Computed values

Ti6Nb3FeCo2 [Cmmm] | r²SCAN | total magnetic moment per atom 0.17 μ_B/atom
L12 FePd₃, (311)-oriented surface, 4.6-Å-thick slab | AM05 | total magnetic moment per atom 1.08 μ_B/atom
CoNiCu₃ [#160], (112̄0)-oriented surface, 3.7-Å-thick slab | PBEsol | total magnetic moment per atom 0.48 μ_B/atom
BaIrRhCu [#160] | r²SCAN | total magnetic moment per atom 0.24 μ_B/atom